Simulation summary

Calculations on La₃RuN₄S(011) surface in Pnma with DFT-r2SCAN yield a specific surface energy of 0.82 J m-2.